{"formula": "Tl3InCu2Cl4Br4", "sg": "Amm2, no. 38", "xc": "r2SCAN", "remark": "doubtful: it includes the strain energy of another functional's geometry", "mixing energy relative to Tl2CuCl2Br2 and In2CuCl2Br2 in the I4/mmm structure [meV/atom]": -3.075}